Computed values

Zr8Cu (I4/mmm) by EAM (force field) → volume 22.3 Å³ per atom
PbCd2Se3 (C2/c) by r2SCAN+rVV10 → volume 24.6 Å³ per atom
LaNi2AsN (Cmcm) by r2SCAN → volume 14.6 Å³ per atom
MnCo2Bi3S6 (C2/m) by PBEsol → volume 19.6 Å³ per atom